Task: estimate the r²SCAN+rVV10 result for sodium protactinium uranium telluride (Na$_{3}$PaU$_{2}$Te$_{6}$) (C2/m).
Answer: states at Fermi level with spin-orbit coupling 0.34 per eV per atom